{"compound": "MnYBaS₄", "space_group": "P2₁/m", "system": "Cs incorporated on the Ba sublattice, site fraction 1/4", "method": "PBEsol+DMFT", "largest lasting moment of a d shell in the paramagnet [μB]": 3.591, "largest instantaneous moment of a d shell [μB]": 3.758}
{"compound": "Co₃Mo", "space_group": "Pmmn", "system": "(100)-oriented surface, thickness t = 6.0 Å", "method": "DFT (PBEsol)", "net magnetic moment [μB per atom]": 0.51}